First-principles data

When O on Bi's site in Ba2MgBiSb (Cmc21) is calculated with r²SCAN+rVV10 with HSE06 band edges, the unpaired electrons (charge +1) is 0.00 and the unpaired electrons (charge 0) is 1.